{"compound": "LuBi2O4Cl", "space_group": "P4/mmm", "method": "r²SCAN", "F_vib including zero-point energy at 50 K [meV per atom]": 48, "F_vib including zero-point energy at 100 K [meV per atom]": 45, "F_vib including zero-point energy at 200 K [meV per atom]": 30, "F_vib including zero-point energy at 298 K [meV per atom]": 5, "F_vib including zero-point energy at 600 K [meV per atom]": -108, "F_vib including zero-point energy at 1000 K [meV per atom]": -315}
{"compound": "MgZnPtO4", "space_group": "Imma", "method": "r²SCAN", "F_vib including zero-point energy at 50 K [meV per atom]": 72, "F_vib including zero-point energy at 100 K [meV per atom]": 71, "F_vib including zero-point energy at 200 K [meV per atom]": 63, "F_vib including zero-point energy at 298 K [meV per atom]": 49, "F_vib including zero-point energy at 600 K [meV per atom]": -29, "F_vib including zero-point energy at 1000 K [meV per atom]": -187}
{"compound": "C14H12CdN8S2", "space_group": "P-1", "method": "r2SCAN+rVV10", "F_vib including zero-point energy at 50 K [meV per atom]": 187, "F_vib including zero-point energy at 100 K [meV per atom]": 185, "F_vib including zero-point energy at 200 K [meV per atom]": 178, "F_vib including zero-point energy at 298 K [meV per atom]": 166, "F_vib including zero-point energy at 600 K [meV per atom]": 109, "F_vib including zero-point energy at 1000 K [meV per atom]": -6}
{"compound": "Ca6HfS8", "space_group": "Fm-3m", "method": "r²SCAN", "F_vib including zero-point energy at 50 K [meV per atom]": 38, "F_vib including zero-point energy at 100 K [meV per atom]": 35, "F_vib including zero-point energy at 200 K [meV per atom]": 21, "F_vib including zero-point energy at 298 K [meV per atom]": -4, "F_vib including zero-point energy at 600 K [meV per atom]": -121, "F_vib including zero-point energy at 1000 K [meV per atom]": -335}